Calculated properties

sapphire (Al2O3), palladium on the aluminum site (PdAl), charge -3, atom: Pd with 3 O at 2.10 Å, part of the defect by HSE06 ΔSCF on r²SCAN geometries (remark: such values missed their lab check, which had only other elements) → Pd 3d XPS chemical shift vs. Pd on the Al site (q = +1) -10.78 eV